Calculated properties

[GAM] TiWO5 (Cm): mean electron mass = 0.77 m_e
[PBEsol] Mo3VS8 (P-6m2), -0.75% biaxial strain parallel to (0001): net moment = 0.05 μB/atom
[MS1] MnAu2Sn (Fm-3m), uniaxial ε_[111] = +1.5%, ε⊥ = 0: density of states within about 0.2 eV of the Fermi level = 0.257 states/eV per atom, mean Fermi velocity = 9.551 10⁵ m/s, spin polarisation near the Fermi level = -34.73 %, largest spin moment on one atom = 4.181 μB
[PBEsol] MnPt2Co3 (C2/m), uniaxially strained by -0.75% along [010]: volume = 12.4 Å³/atom